Simulation summary

At the DFT (r2SCAN) level, ThGeS (I4/mmm) shows a shear modulus of 62.2 GPa and a Young's modulus of 156 GPa.